Computed values

H_O (next to 1 Ge and 2 Si) in orthorhombic ordered Ge0.5Si0.5O2 (No. 65) (1 in 16) was studied in DFT-HSE06, where its calculated maximum gap around the Fermi energy equals 4.133 eV and its calculated energy separation between the highest filled and lowest empty states equals 0.000 eV. The (11-20) facet of trigonal Ta4Al2CN (No. 164) (7.5 Å film) was studied in DFT (LDA), where its E_vac − EF equals 3.71 eV.